When the reaction Ge(GeH3)(OH)2-GeH3 + OH⁻ (Ge-Ge cleavage, aqueous, Ge cluster model) (with 2 extra explicit water molecules and 1 M etchant, via an associative route) is calculated with PBE0-D3(BJ)/SMD//B3LYP-D4 (remark: this method missed its lab check; ωB97M-V's barriers for Ge and SiGe are far above those from measured etch rates), the overall free-energy barrier ΔG‡ (25 °C, largest climb from the reactants or any earlier minimum) is 63.2 kJ/mol and the log10 k (Eyring, per bond, k in s⁻¹, 25 °C, 1 M etchant) is 1.7.
We ran PBEsol ΔSCF on r2SCAN+rVV10 geometries on a C atom (in C7H11NZr; bonded to H, 2 C and Zr; one of 5 alike) of the adsorbed product of the step O-H* + O-Zr(C5H5)(NMe2)2* → (O)2Zr(C5H5)(NMe2)* + HNMe2 (earlier: ZrCp(NMe2)3 binds at O-H and loses NMe2 as HNMe2) on hydroxylated (-111) surface of monoclinic ZrO2 with 4.5 bridging OH groups per nm² (coverage 0.75 × 10¹⁴ cm⁻²) (remark: its lab check passed, but had no case like this; the product may have lower forms) and found that its C 1s binding energy (referenced to the vacuum level of the adsorbate-free surface, calibrated to one measured line) is 289.09 eV.
We ran DFT (r2SCAN) on InGaZnO4 (R3m) doped with fluorine to 4.9×10²⁰ atoms/cm³ (1% of the oxygen sites) (crystal with Ga and Zn in separate layers, periodic array of neutral dopants, site beside 1 Ga and 3 Zn, at the undoped r2SCAN lattice, site symmetry 3m) (remark: not checked against measurements; another form is close in energy, and other methods may prefer it) and found that its lattice strain Δc/c₀ at zero stress is 0.204 %, its lattice strain perpendicular to the c axis upon cell relaxation is 0.066 %, its ratio of linear lattice strain to dopant concentration, ε/N is 2.28 Å3 and its calculated band gap change due to dopant-induced lattice strain alone is -0.015 eV.
We ran LAK on r2SCAN geometries on ZnTe:I (F-43m, N_I = 2.8×10²⁰ cm⁻³, 1.56% of Te sites) (regular array of uncharged dopant atoms, r2SCAN+rVV10-optimized cell of the undoped host, spin-orbit effects omitted) (remark: the same calculation in HSE06 missed its lab check) and found that its calculated ΔE_g (undoped host, same electron density, jellium background) is -0.003 eV.